r²SCAN+rVV10 predicts that ScZrRuCo in F-43m (on the lattice of ScZrRuIr) (remark: doubtful: the cells may be in different spin or electronic states, so their differences needn't come from the stated change) has a DOS within ~0.2 eV of E_F of 0.381 states/eV per atom and an average Fermi velocity of 5.051 10⁵ m/s. DFT-HSE06 predicts that TaCuGa2 in P4/mmm has a DOS within ~0.2 eV of E_F of 0.177 states/eV per atom, an average Fermi velocity of 9.081 10⁵ m/s, a shear modulus (VRH average) of 86.40 GPa, a Young's modulus (Voigt–Reuss–Hill average) of 218.4 GPa, a C11 of 254.5 GPa and a C12 of 98.97 GPa. DFT-HSE06 predicts that VRu2Zn in P4/mmm (-1% uniaxial strain along [110]) has a DOS within ~0.2 eV of E_F of 0.466 states/eV per atom, an average Fermi velocity of 4.745 10⁵ m/s, a strain energy of 1.306 meV per atom and a uniaxial stress σ (positive in tension) of -3.215 GPa. DFT-PBEsol predicts that CaAuLi in Imm2 has a DOS within ~0.2 eV of E_F of 0.478 states/eV per atom. DFT-r2SCAN gives Zr3Al in Pmmn (remark: doubtful: the average over energy may be far from the value at the Fermi level itself, and can even change the other way) a DOS within ~0.2 eV of E_F of 0.822 states/eV per atom. HISS predicts that CaY3 in Pmm2 has a DOS within ~0.2 eV of E_F of 1.794 states/eV per atom and an average Fermi velocity of 2.269 10⁵ m/s. SCAN predicts that Mn4C5 in I4/m has a DOS within ~0.2 eV of E_F of 0.373 states/eV per atom, a near-E_F spin polarization of 37.44 % and a maximum atom-resolved spin moment of 2.467 μ_B. rev-vdW-DF2 predicts that Ni2Ru3 in R-3m has a DOS within ~0.2 eV of E_F of 1.486 states/eV per atom. DFT-HSE06 gives SnAs3 in Pmm2 a DOS within ~0.2 eV of E_F of 0.255 states/eV per atom. DFT-PBEsol gives CaZnPb in P63mc (at 0.5 GPa) a DOS within ~0.2 eV of E_F of 0.137 states/eV per atom. optB88-vdW predicts that Mg2Pd3Sb in P-3m1 has a DOS within ~0.2 eV of E_F of 0.370 states/eV per atom. DFT (LDA) predicts that CdPbSe2 in P4/mmm has a DOS within ~0.2 eV of E_F of 0.188 states/eV per atom and an average Fermi velocity of 6.112 10⁵ m/s.